Computed values

According to DFT (PBE), LaWC [P4/nmm] has a ρ of 9.11 g/cm3, an E_hull (compound itself excluded from the hull) of 345 meV/atom, an atomisation energy per atom of 6.64 eV per atom and a total density of states (TDOS) at E_F of 0.69 per eV per atom.
According to r2SCAN meta-GGA, Mo3Si2N6 [#164] has a ρ of 6.28 g/cm3, an atomisation energy per atom of 5.87 eV per atom and a total density of states (TDOS) at E_F of 0.18 per eV per atom.
At the r²SCAN+rVV10 level, CaPb2OsO6 [P21/c] shows a ρ of 8.96 g/cm3, an atomisation energy per atom of 5.12 eV per atom and a total density of states (TDOS) at E_F of 0.202 per eV per atom.
According to r²SCAN+U, PbMn19O20 [#1] has a ρ of 4.78 g/cm3 and an E_hull (compound itself excluded from the hull) of 31 meV/atom.